Compound & Space group & System & Method & Result \\
\hline
ordered ScP0.5As0.5 & P63/mmc, no. 194 & - & r2SCAN meta-GGA & mean atomic volume 20.0 Å³ per atom \\
SrHF(100) surface & P4/nmm, no. 129 & film thickness 14.3 Å & HSE06 hybrid DFT & film thickness t from the outermost nuclear positions 12.47 Å; shortest interatomic distance 2.413 Å \\
Cs2LiAgBr3Cl & P4mm, no. 99 & - & HSE06 hybrid DFT & formation energy from the elements -1.59 eV/atom \\
Ir4Zn5(110) surface & I4/mmm, no. 139 & film thickness 11.2 Å & HSEsol & electron work function 5.12 eV \\
SrScAgTe3 & P21/m & (010) surface, 8.5 Å film & DFT (PBEsol) & calculated minimum direct band gap 1.148 eV \\
Ga6PAs3Sb2 & C222 & - & PBE0-1/3 & calculated largest energy gap near the Fermi level 1.971 eV; calculated highest occupied to lowest unoccupied eigenvalue gap 1.971 eV \\
MgCu5 & C2/m & (110) surface, 10.0 Å film & HSEsol & electron work function 4.39 eV \\
HfGaAl(001) surface & P4/nmm, no. 129 & film thickness 7.0 Å & DFT (PBEsol) & electron work function 4.18 eV \\